Computed values

Formula & Space group & expt. & Functional & Energy of formation [eV per atom] \\
\hline
orthorhombic perovskite silver niobate & Pbcm, orthorhombic & - & BLYP & -1.98 \\
silver gallium telluride & I-42d, tetragonal & formation enthalpy -140.2 kJ/mol & HSE06 & -0.40 \\